Calculated properties

Q: What does OFR2 give for BaPd2Au4 (space group I4/mmm) (remark: doubtful: the k-mesh, or the interpolation on it, may be too coarse)?
A: The density of states N(E) averaged over approximately E_F ± 0.4 eV is 0.399 states/eV per atom.

Q: What does r2SCAN+D3(BJ) give for a neutral vacant Rh site in Li2CuRhO4 (space group P2/m) (32-site supercell, all Δμ = 0 relative to the elemental phases)?
A: The defect formation energy is 3.4 eV.

Task: estimate the r²SCAN result for a neutral Au vacancy in ZrAuAl2 (space group P4/mmm) (32-atom cell).
Answer: density of states N(E) averaged over approximately E_F ± 0.4 eV 0.427 states/eV per atom

Q: What does HSE06 give for the (001) surface of BaCaSn (space group Pnma) (4.8 Å film)?
A: The specific surface energy is 0.4 J m⁻².

Task: estimate the r²SCAN result for a (010) slab of anti-PbCl2-type dirubidium telluride (film thickness 11.0 Å).
Answer: VBM depth below vacuum 3.3 eV
As measured, Rb2Te (phase not stated) has an ionisation energy of 3.7 eV (photoemission threshold).

Task: estimate the r2SCAN+SOC result for an In atom occupying a Tl lattice site in TlPdF3 (space group Pm-3m) (1-in-8 replacement).
Answer: density of states N(E) averaged over approximately E_F ± 0.4 eV 0.281 states/eV per atom

Task: estimate the HSE06 result for a (110) slab of Ga2GeS (space group I-42d) (film thickness 11.9 Å).
Answer: electron affinity 3.7 eV

Q: What does rVV10 give for a 2D sheet of lead diiodide (PbI2) (space group P3m1) (1 monolayer)?
A: The cleaving energy is 0.3 J m⁻².

Task: estimate the HSE06 result for a (001) slab of strontium tellurate (SrTeO4) (space group C2/c) (film thickness 8.2 Å).
Answer: computed band gap 2.9 eV

Task: estimate the HSE06 result for a Sb atom occupying a Si lattice site in Mn5Si3 (space group P63/mcm) (8.33% Sb doping) (remark: doubtful: the cell isn't fully relaxed).
Answer: density of states N(E) averaged over approximately E_F ± 0.4 eV 0.345 states/eV per atom, spin polarization around the Fermi energy -36.73 %, M_tot per cell 66.35 Bohr magnetons and max. atomic spin moment m_s 3.881 Bohr magnetons

Q: What does rigid-ion Morse (force field) give for a (110) slab of B1 zinc(II) oxide (film thickness 6.0 Å)?
A: The specific surface energy is 1.9 J m⁻².

Task: estimate the rev-vdW-DF2 result for a 2D sheet of BiSb3Se4Te2 (space group Cm) (1 monolayer).
Answer: electron affinity 4.9 eV